Zn2HgMgS4 [I-42m], (110) face, outermost layer Zn2S2, subsurface MgHgS2, from the bulk band edges by r2SCAN => ionization potential (IP) 6.44 eV
Cd2Cu2Ba2S5 [C2/m], (10-1) face, outermost layer Cd, subsurface S, from the bulk band edges by r2SCAN => ionization potential (IP) 4.61 eV